First-principles data

C6H6AsBrO3 [P2_1/c, #14] / r2SCAN+rVV10 / shortest H–O bond length 1.01 Å / shortest C–H bond length 1.08 Å / C–C nearest-neighbor distance 1.39 Å / shortest As–O bond length 1.66 Å / shortest C–Br bond length 1.90 Å
CrPSc [P-62m, #189] / r2SCAN / shortest Cr–P bond length 2.40 Å / shortest Sc–P bond length 2.67 Å
HfIr9Sc2 [P4/mmm, #123] / r2SCAN / Ir–Ir nearest-neighbor distance 2.77 Å / shortest Sc–Ir bond length 2.77 Å / shortest Hf–Ir bond length 2.78 Å
In7Sr2Zn [P-4m2, #115] / r2SCAN / In–In nearest-neighbor distance 2.79 Å / shortest Zn–In bond length 2.86 Å / shortest Sr–In bond length 3.63 Å
O11RaTa2V2 [R-3m, #166] / r2SCAN / shortest V–O bond length 1.65 Å / shortest Ta–O bond length 1.90 Å / shortest Ra–O bond length 2.92 Å
C4H5GdN2O7S [P2_1/c, #14] / r2SCAN+rVV10 / shortest O–S bond length 1.46 Å / shortest Gd–O bond length 2.32 Å
Mn3Nb2Pt4 [C2/m, #12] / r2SCAN / Mn–Mn nearest-neighbor distance 2.69 Å / shortest Mn–Pt bond length 2.74 Å / shortest Nb–Pt bond length 2.74 Å
Au3Sn2Sb2 [C2/m] / r2SCAN+rVV10 / shortest Au–Sn bond length 2.74 Å / shortest Au–Sb bond length 2.81 Å
MgN2STi4 [P-6m2, #187] / r2SCAN / shortest Ti–N bond length 2.07 Å / shortest Ti–S bond length 2.47 Å / shortest Mg–Ti bond length 3.09 Å
Cs2O18Ta6Ti [P-3m1, #164] / r2SCAN / shortest Ta–O bond length 1.85 Å / shortest Ti–O bond length 1.95 Å / shortest Cs–O bond length 3.31 Å
BaSrPdZn [R3m] / r2SCAN+rVV10 / shortest Pd–Zn bond length 2.58 Å / shortest Sr–Zn bond length 3.24 Å / shortest Ba–Pd bond length 3.36 Å
HgKLaSe3 [Cmcm, #63] / r2SCAN+rVV10 / shortest Hg–Se bond length 2.61 Å / shortest La–Se bond length 3.03 Å / shortest K–Se bond length 3.31 Å